{"compound": "Na3AuSe2", "space_group": "R-3c, #167", "method": "DFT-r2SCAN", "ρ [g/cc]": 4.55, "E_hull (compound itself excluded from the hull) [meV per atom]": -43, "cohesive energy E_c [eV/atom]": 2.99}
{"compound": "alpha-Bi2Se3", "method": "r²SCAN+rVV10", "ρ [g/cc]": 7.48, "E_hull (compound itself excluded from the hull) [meV per atom]": -72, "cohesive energy E_c [eV/atom]": 3.08, "experimental value": "density 7.51 g/cm³ (tetradymite), cohesive energy 2.62 eV per atom (heats of formation)"}
{"compound": "ScZrSi2", "space_group": "P2_1/m, #11", "method": "DFT-r2SCAN", "ρ [g/cc]": 4.48, "E_hull (compound itself excluded from the hull) [meV per atom]": 6, "cohesive energy E_c [eV/atom]": 5.68, "N(E_F) [per eV per atom]": 0.36}
{"compound": "Cu3BSe3", "space_group": "R3c", "method": "DFT-r2SCAN", "ρ [g/cc]": 5.45, "cohesive energy E_c [eV/atom]": 3.70}